DFT results

PBEsol+DMFT predicts that MnFePt2Ni8 (space group C2/m) has a max. long-lived d moment (PM state) of 3.707 μ_B and a largest instantaneous d-shell moment m_inst of 3.843 μ_B.

PBEsol+DMFT predicts that Ti3Te2 (space group I4/mmm) has a max. long-lived d moment (PM state) of 0.233 μ_B, a largest instantaneous d-shell moment m_inst of 1.675 μ_B and a m*/m_band of 1.245.

PBEsol+DMFT gives Mn5Cu (space group Cmmm) a max. long-lived d moment (PM state) of 1.117 μ_B, a largest instantaneous d-shell moment m_inst of 2.337 μ_B and a m*/m_band of 2.413.

PBEsol+DMFT predicts that MnRh2Al3 (space group P4/mmm) has a max. long-lived d moment (PM state) of 2.420 μ_B and a largest instantaneous d-shell moment m_inst of 2.873 μ_B.

PBEsol+DMFT gives SrNbO2 (space group R-3m) a max. long-lived d moment (PM state) of 0.380 μ_B, a largest instantaneous d-shell moment m_inst of 1.672 μ_B and a m*/m_band of 1.415.

PBEsol+DMFT predicts that LuAlNb2O8 (space group Cm) (on the lattice of LuGaNb2O8) has a max. long-lived d moment (PM state) of 0.000 μ_B and a largest instantaneous d-shell moment m_inst of 1.375 μ_B.

PBEsol+DMFT predicts that PdCuSbO (space group P4/nmm) (on the lattice of PdCuAsO) has a max. long-lived d moment (PM state) of 0.182 μ_B, a largest instantaneous d-shell moment m_inst of 0.790 μ_B and a m*/m_band of 1.304.

PBEsol+DMFT predicts that CoAl (space group R-3m) has a max. long-lived d moment (PM state) of 0.143 μ_B, a largest instantaneous d-shell moment m_inst of 1.314 μ_B and a m*/m_band of 1.382.

PBEsol+DMFT gives Ti4RhAg (space group P4/mmm) a max. long-lived d moment (PM state) of 0.104 μ_B, a largest instantaneous d-shell moment m_inst of 1.678 μ_B and a m*/m_band of 1.157.

PBEsol+DMFT predicts that Mg2NiO3 (space group P-3m1) has a max. long-lived d moment (PM state) of 1.887 μ_B and a largest instantaneous d-shell moment m_inst of 1.915 μ_B.

PBEsol+DMFT predicts that Sr2Fe2OS2F2 (space group I4/mmm) has a max. long-lived d moment (PM state) of 3.790 μ_B and a largest instantaneous d-shell moment m_inst of 3.819 μ_B.

PBEsol+DMFT predicts that Pd3PtAg2S6 (space group P-3m1) has a max. long-lived d moment (PM state) of 0.000 μ_B and a largest instantaneous d-shell moment m_inst of 0.862 μ_B.